At the GGA-PBEsol level, the band of the C-C stretch of CH3 bonded to C (mixed with the C-C stretch of CH2 bonded to C and Si; one mode per cell) at the reacting site before the step O-H* + O-Si(nPr)Cl2* → (O)2Si(nPr)Cl* + HCl (earlier: Si(nPr)Cl3 binds at O-H and loses Cl as HCl) on a-SiO2 surface at a coverage of 4.1 OH/nm² (in-plane cell area of 1.5 nm²) (remark: one small patch, and a learned potential made the glass) shows a mean length of the stretching bonds of 1.521 Å.